Calculated properties

| Formula | Space group | Case | Functional | Result |
|---|---|---|---|---|
| ordered TiCl1.5Br1.5 | Amm2, No. 38 | (010) plane strained biaxially by +1.5% | HSE06+D3(BJ) | computed band gap Eg 1.61 eV |
| Rh6CuNiAl4 | I4/mmm, No. 139 | (001) plane strained biaxially by -2.4% | DFT-PBEsol | N(E) within ~0.4 eV of EF 0.717 states/eV per atom; spin polarisation of the electronic states near the Fermi level -22.01 %; largest on-site spin moment 0.769 μ_B; average in-plane normal stress (+ tensile, − compressive) -6.670 GPa |